First-principles data

polar Pca2₁ HfO2 containing Ba on 9.38% of cation sites together with compensating O-site vacancies on 4.69% of O sites, cell relaxed to zero stress, single Hf29Ba3O61 SQS, all units switched together through Pbcm, oxygen penetrating the cation planes
functional: PBEsol
remark: the same calculation in r2SCAN+rVV10 missed its lab check; a more distorted form of the stress-free polar phase is lower; includes an atom's hop to another site; real films switch at far lower fields
forward intrinsic coercive field (maximum-slope estimate from the switching path): 18.0 MV/cm
E_c (intrinsic, max. path slope, backward): 18.5 MV/cm

polar orthorhombic (Pca21) Hf0.5Zr0.5O2 with Ca on 3.12% of the cation sites and compensating vacancies on 1.56% of the O sites, (111) film at 0% biaxial strain, one quasi-random Zr16Hf15CaO63 cell, uniform polarization reversal through the tetragonal structure
functional: LDA
remark: the same calculation in r2SCAN+rVV10 missed its lab check; real films switch at far lower fields
forward intrinsic coercive field (maximum-slope estimate from the switching path): 9.4 MV/cm
E_c (intrinsic, max. path slope, backward): 8.8 MV/cm

polar orthorhombic HfO2 whose cation sites are 12.5% La and 6.25% Ce, with 3.12% of the O sites vacant to compensate, stress-free, one SQS (Hf26La4Ce2O62), homogeneous switching, polar layers become spacers and spacers become polar
functional: r2SCAN
remark: the same calculation in r2SCAN+rVV10 missed its lab check; the polar phase is strongly distorted; real films switch at far lower fields
forward intrinsic coercive field (maximum-slope estimate from the switching path): 8.3 MV/cm
E_c (intrinsic, max. path slope, backward): 6.2 MV/cm

wurtzite GaN with Sc on 16.7% of the cation sites, (0001) film at +2% biaxial strain, one quasi-random Ga40Sc8N48 cell, uniform polarization reversal through the layered hexagonal structure
functional: r²SCAN+rVV10
remark: this method missed its lab check; real films switch at far lower fields
forward intrinsic coercive field (maximum-slope estimate from the switching path): 28.1 MV/cm
E_c (intrinsic, max. path slope, backward): 28.3 MV/cm